## ordered Ge$_{0.5}$Si$_{4.5}$C in Cm, point defect In$_\text{Si}$ (site 4 of 9), 1-in-18 replacement
optB88-vdW results
remark: doubtful: it includes the strain energy of another functional's geometry
energy of substitution: 1.58 eV